crystal	symmetry	case	lab value	functional	remark	electron effective mass [m_e]
lanthanum vanadium selenide LaVSe4	I4_1/a	-	-	optPBE-vdW	-	1.67
beta-cristobalite SiO2	I-42d	-	SiO2 (amorphous): electron mass = 0.5 m_e (film, tunnelling effective mass, thermally grown thin oxide, Fowler-Nordheim tunnelling)	optB88-vdW	-	0.57
C8H7BrO2	P-1	-2% biaxial strain in the (001) plane	-	rVV10	doubtful	6.15
sodium cadmium arsenide Na4CdAs2	R-3m	-	-	HSE06	-	0.17
C7H5IO2	P2_1	at a pressure of 1.5 GPa	-	r²SCAN+D3(BJ)	doubtful	3.80
Al6Se5S	P3m1	+3% (0001) biaxial strain	-	rev-vdW-DF2	-	0.43
C6N4	P2_1/c	-	-	PBEsol+D3(BJ)	-	1.50
InAl4P4Sb	R3m	biaxially strained by +3% in the (0001) plane, cell otherwise fixed	-	SCAN	-	0.38
Ge2H7N3O2	P-1	-	-	HSE06+D3(BJ)	-	1.40
N2Se3O	Cc	-	-	rev-vdW-DF2	doubtful	2.58
sodium chloride NaCl3	R-3m	-	-	PBEsol	-	0.72
BeCd6Se7	R3	-	-	LDA	-	0.06
C50H56F4N4O2	P-1	-	-	PBEsol+D3(BJ)	-	1.78
pyrochlore Bi2Sn2O7	Fd-3m	+2% biaxial strain in the (110) plane, other dimensions held	-	r2SCAN	-	0.40
C6H9N3S2	P2_1	-	-	AK13	-	3.21
ordered Zr0.75Ti0.25O2	I-42m	-0.8% (001) biaxial strain	-	r2SCAN	-	2.89
lutetium aluminum oxide Lu3AlO6	Cmc2_1	+3.6% (100) biaxial strain	-	r2SCAN	-	0.37
B2SbAs	Cm	[100] axis strained uniaxially by +1%	-	r2SCAN	-	0.28
In3Al2B3P8	P222	-1% (010) biaxial strain	-	LDA	-	0.38
C4H8N10S8	P-1	-	-	vdW-DF2	doubtful	2.43
Al4SnSb2Se	I-42m	on the lattice of Ga4SnSb2Se	-	SCAN	doubtful	0.19
Li2BeSiTe4	P1	+4.5% (001) biaxial strain	-	HSE06	doubtful	0.62
BaFBr	P4/nmm	on the lattice of BaFCl	-	WC	-	0.48
calcium potassium selenide CaK2Se2	P-3m1	-0.8% (10-10) biaxial strain	-	PBEsol	-	0.25